Within rev-vdW-DF2, orthorhombic HgBrCl (Pnma) is found to have an average volume per atom of 29.8 A^3/atom.